r2SCANh gives rhombohedral SrOsF6 (R-3m, #166) (remark: doubtful) a computed energy band gap of 1.68 eV.
rVV10 gives C4H8CuN2O4 (P21/c) a largest single-site spin moment (m_max) of 0.600 Bohr magnetons.
r2SCAN0 predicts that trigonal Bi2CN2O2 (P-3m1, #164) has a computed energy band gap of 3.75 eV.
HSE predicts that rhombohedral Ru2RhAl4 (R-3m, #166) has a DOS within ~0.2 eV of EF of 0.240 states/eV per atom.
HSE gives Mg2Pt10As3P (C2) (remark: doubtful: it relaxed to a cell whose proportions differ from the given one's by over 8%) an average volume per atom of 16.5 Å3/atom.
SevenNet-l3i5 (machine-learned potential) predicts that monoclinic Mn3FePb2F12 (C2, #5) has a lowest optical-branch frequency at the BZ center (negative for an imaginary mode) of 28.80 cm-1.
evGW0@r2SCAN gives ZnIn2GeO6 (R3) (-1.6% uniaxial strain along [0001]) a computed direct gap Eg,dir of 3.719 eV.
DFT-LDA gives beta-ZrSi (Cmcm) (-1% uniaxial strain along [001]) a DOS within ~0.2 eV of EF of 0.275 states/eV per atom and a mean Fermi speed of 4.876 10⁵ m/s.
GGA-PBEsol gives trigonal CdHg3Zn4Se8 (P3m1, #156) ((10-10) in-plane biaxial strain of +1.6%) a computed energy band gap of 0.00 eV.
r2SCAN+rVV10 predicts that carbon dioxide-III (at 6 gigapascals) has a directional harmonic mean hole mass ⟨1/mh*⟩⁻¹ of 1.973 m₀.
r2SCAN+D3(BJ) predicts that monoclinic C7H4Cl2Se (P2_1/m, #11) has an average first-shell bond length around the Cl site of 1.733 angstrom.
SOGGA predicts that monoclinic AuCuSnTe3 (P2_1/m, #11) has an average volume per atom of 24.6 Å3/atom.